Computed values

Q: What does r2SCAN+rVV10//rev-vdW-DF2 give for the reaction Cu(CF3C(O)CC(CF3)O)(cod)* → Cu(cod)* + CF3C(O)CC(CF3)O* on Al-terminated θ-CuAl2(001) (cod: 1,5-cyclooctadiene) (remark: the same calculation in rev-vdW-DF2 missed its lab check; the barrier may be far too high, as the path may not begin at the reactant's lowest pose)?
A: The Ea from the adsorbed reactant is 0.80 eV.

Task: estimate the r2SCAN+rVV10 result for the reaction Si-O + HF → Si-F + H-O of one molecule with one Si-O bond in amorphous Si44O66 (SiOₓ, x = 1.5) (at one 1.64 Å bond picked as typical, with the attacked Si bonded to 4 O, and the leaving O to 2 Si at an angle of 124° to the bond, before the molecule comes) (remark: the glass is a bond-switching model).
Answer: net charge on the attacked Si by Bader partitioning 3.25 e and atoms-in-molecules (AIM) net charge of the leaving oxygen -1.64 e

Task: estimate the r2SCAN+rVV10 result for a C atom (bonded to H and 2 C, and to Ru of the surface; one of 2 alike) of intact adsorbed thiophene on bare Ru(0001) surface (coverage 0.99 per nm²) (remark: at best metastable, as a reacted form is lower).
Answer: r(C-H) 1.08 Å, shortest C–C bond length 1.43 Å, d_max(C–C) 1.46 Å, C(adsorbate)-Ru(surface) bond distance 2.25 Å and height above the topmost non-hydrogen atom of the adsorbate-free surface 2.2 Å

Q: What does PBEsol + Landauer transport give for the antiphase boundary on (1 0 0) with displacement vector 1/3[0 0 1] in C11b MoSi2 (remark: the same calculation in r2SCAN missed its lab check on pure metals' clean boundaries; sensitive to the cell, as the crystal has few channels)?
A: The area-specific resistance is 9.25 fΩ m², the average probability of electron reflection is 51.8 % and the Landauer–Büttiker conductance per unit area is 0.05604 ×10¹⁵ S/m².

Q: What does transition-state theory on r2SCAN+rVV10 give for the reaction GeH2(g) + H* → GeH3* (insertion in a surface bond) at a surface Ge atom next to Ge on H-covered Si(001)-2×1 (2.36 nm² cell) (remark: not checked against measurements)?
A: The log10 k_ads→TS (k in s⁻¹) at 400 °C is 12.2.

Q: What does PBE0-D3(BJ)/SMD//B3LYP-D4 give for the Si-N cleavage reaction in silicon nitride wet etching by aqueous HF2⁻ (model cluster Si(NH2)2F-NHSiH3) (4 further explicit waters, etchant at 1 mol/L, a second alternative to the lowest path found, associative path) (remark: this method missed its lab check; ωB97M-V's Si-N barriers are far below those from measured etch rates)?
A: The effective activation Gibbs energy at 25 °C (maximum rise above the lowest preceding minimum, reactants included) is 48.0 kJ/mol.

Task: estimate the r2SCAN+rVV10 result for Hf(NEtMe)4 adsorbed on dried amorphous SiO2, with strained, exposed Si and 1.4 free OH per nm² (coverage 0.69 per nm², intact) (remark: one small patch, and a learned potential made the glass; the surface is metastable, as it has a lower form; at best metastable, as a reacted form is lower in r2SCAN+rVV10).
Answer: net atoms-in-molecules (Bader) charge on the adsorbate 0.09 e and change in vacuum level on adsorption -0.82 eV

Q: What does HSE06 give for Au on a lattice site (Au_Ge) in diamond-cubic germanium (net spin 1 μB at charge 0 and 0 μB at charge -1) (remark: the spin is unsure; such values missed their lab check)?
A: The luminescence band width at 0 K for capture of an electron by the defect with charge 0 is 0.08 eV and the spectral width of the emission at T = 0 K (h⁺ capture, initial q = -1) is 0.03 eV.

Task: estimate the r2SCAN-D4//ωB97X-D3(BJ) result for gaseous Rh(O)H⁺ (quartet, cation of: hydridooxorhodium) (remark: the doublet is spin-contaminated, so the true gap may differ much).
Answer: relative electronic energy of the doublet state (quartet = 0) 0.34 eV

Q: What does r2SCAN give for an ordered alloy with germanium at a site fraction x = 1/16 on the silicon sublattice of elemental silicon (#227) (neutral Si15Ge cell of symmetry F-43m, in shear on (111) along [11-2], other stresses relaxed)?
A: The relative change in shear-plane spacing at 1.4% shear strain is 0.0 %, the relative change in shear-plane spacing at 3.5% shear strain is 0.0 %, the relative change in shear-plane spacing at 7% shear strain is 0.1 %, the relative change in shear-plane spacing at 10.5% shear strain is 0.1 %, the relative change in shear-plane spacing at 14% shear strain is 0.2 % and the relative change in shear-plane spacing at 17.5% shear strain is 0.1 %.

Task: estimate the ωB97M-V//ωB97X-D3(BJ) result for the gas-phase dissociative electron attachment e⁻ + MoO2(acac) → MoO2 + acac⁻ (acac: acetylacetonato) (remark: not checked against measurements).
Answer: thermodynamic threshold energy at 0 K 2.51 eV

Task: estimate the B2GP-PLYP-D3(BJ)//ωB97X-D3(BJ) result for gaseous GaMe2(NMe3) (name: dimethyl(trimethylamine)gallium) (remark: not checked against measurements).
Answer: vertical IP 5.74 eV, AIE 4.65 eV, EA (adiabatic) 0.38 eV and first VDE of the corresponding monoanion 0.89 eV

Q: What does rev-vdW-DF2 give for a 4-atom nickel nucleus on the clean monoclinic HfO2(-111) surface (unreacted with the surface) (remark: the same calculation in r2SCAN+rVV10 missed its lab check)?
A: The energy of the heaped or upright form less the flat-lying form is -0.38 eV.

Q: What does RPBE//rev-vdW-DF2 give for the reaction Rh(acac)(cod)* → Rh(CH3C(O)CHC(CH2)O)(cod)* + H* on Rh(111) (acac: acetylacetonate, cod: 1,5-cyclooctadiene) (remark: this method puts whole depositions too far uphill)?
A: The reaction energy relative to isolated adsorbed species, without coadsorbate interactions is -0.17 eV.

Q: What does rev-vdW-DF2 give for solid Al(C16H27N2)(Me)2 (C16H27N2 has SMILES CC(C)(C)C[N-]c1ccccc1NCC(C)(C)C) (molecular crystal, space group P-1, 2 formula units per primitive cell)?
A: The dens. is 1.079 g/cc.

Q: What does ωB97M-V//ωB97X-D3(BJ) give for the gas-phase dissociation Mo(CO)4(PMe3)⁺ → Mo(CO)4 + PMe3⁺ (remark: not checked against measurements; far from the other functionals)?
A: The ΔE_diss(0 K) is 2.63 eV.